DFT results

Calculations on Pt8RhLa3 (R-3m) with DFT (r2SCAN) yield an electron occupation of the 5d subshell per platinum atom of 8.9 and an EF-referenced center of mass of the occupied Pt 5d partial DOS of -3.39 eV.

Calculations on ZnV4(PO4)6 (P-1) with r2SCAN+U yield a splitting between the top valence band and the next same-spin band of 0.02 eV.

With DFT (r2SCAN), we obtain for CsSiF5 (Imm2) an n-type DOS effective mass of 0.60 m_0, a 300 K effective density of conduction-band states NC of 1.2e+19 per cm³, an energy difference between the first and second conduction bands of 2.42 eV, a m*_DOS,h of 46 m_0, an effective density of states in the valence band at room temperature of 7.8e+21 per cm³ and a VB1–VB2 splitting of 0.24 eV.

With DFT (r2SCAN), we obtain for Th2Rh6B (Fm-3m) an electron occupation of the 6d subshell per thorium atom of 2.7, an EF-referenced center of mass of the occupied Th 6d partial DOS of -3.00 eV, an electron occupation of the 5f subshell per thorium atom of 0.7, an EF-referenced center of mass of the occupied Th 5f partial DOS of -2.18 eV, an electron occupation of the 4d subshell per rhodium atom of 8.2 and an EF-referenced center of mass of the occupied Rh 4d partial DOS of -2.50 eV.

Calculations on Ag2Ca3Ge (P-3m1) with DFT (r2SCAN) yield a volume-normalized absorption cross section of a small nanosphere in water (400–700 nm) of 28 μm²/μm³ and a volume-normalized absorption cross section of a small nanosphere in water (700–1350 nm) of 5.5 μm²/μm³.

Calculations on Zn9Hf2Ca (R-3m) with DFT (r2SCAN) yield a bare plasma frequency ωpl of 4.04 eV, a root mean square (RMS) electron velocity on the Fermi surface of 4.85 ×10⁵ m/s, a ρ0 × λ of 15.8 ×10⁻¹⁶ Ω m², a smallest principal plasma frequency of 3.71 eV, a largest principal plasma frequency of 4.19 eV and a best-axis ρλ of 14.6 ×10⁻¹⁶ Ω m².

Calculations on Al4Co5Ge (P4/mmm) with DFT (r2SCAN) yield an incompressibility of 183 GPa.

With r2SCAN+rVV10, we obtain for RbNa2I3 (Immm) an abs(CQ) for Na of 1.24 MHz and a position of the highest-frequency peak in the sodium NQR spectrum of 0.644 MHz.

With DFT (r2SCAN), we obtain for Pd7Er3P4 (C2/m) an intensity reflection coefficient at 450 nm of 43 %, an intensity reflection coefficient at 550 nm of 42 %, an intensity reflection coefficient at 633 nm of 44 % and an intensity reflection coefficient at 650 nm of 43 %.

With DFT (r2SCAN), we obtain for Zn4Co (I4/mmm) a mean atoms-in-molecules (AIM) charge on Co of -0.13 e and a mean atoms-in-molecules (AIM) charge on Zn of 0.03 e.

Calculations on MnU2C3 (Immm) with DFT (r2SCAN) yield a magnitude of ms(U) with SOC of 0.86 μ_B and a magnitude of ms(Mn) with SOC of 2.25 μ_B.

With DFT (r2SCAN), we obtain for NiNdSi2 (Cmcm) (remark: metallic, and in good metals electrons carry most of the heat) a Wiedemann–Franz estimate of κe at room temperature of 36 W/m·K, a ratio of bulk to shear moduli (K/G) of 1.67, a compressional wave velocity of 5.94 km/s, a transverse wave speed cT of 3.43 km/s, a Debye velocity of 3.80 km/s, a Debye temperature of 439 K and a κph,min of 1.1 W/m·K.

Calculations on SnCaCl4 (C2/m) with r2SCAN+rVV10 shifted to the HSE06 gap yield a refractive index at 589 nm nearly normal to the bc plane of 1.92, a refractive index along the b axis at 589 nm of 2.01 and a refractive index at 589 nm at 4° to the c axis of 2.04.

Calculations on Al3Rh2Ba (Cmcm) with DFT (r2SCAN) yield a mean atoms-in-molecules (AIM) charge on Ba of 1.12 e, a mean atoms-in-molecules (AIM) charge on Rh of -2.60 e and a mean atoms-in-molecules (AIM) charge on Al of 1.36 e.

Calculations on PtRu6V5 (Immm) with DFT (r2SCAN) yield an intensity reflection coefficient at 450 nm of 67 %, an intensity reflection coefficient at 550 nm of 65 %, an intensity reflection coefficient at 633 nm of 65 % and an intensity reflection coefficient at 650 nm of 65 %.

With r2SCAN+rVV10, we obtain for Sr6Sn2NS (Fm-3m) a bare plasma frequency ωpl of 2.26 eV, a root mean square (RMS) electron velocity on the Fermi surface of 3.16 ×10⁵ m/s and a ρ0 × λ of 36.4 ×10⁻¹⁶ Ω m².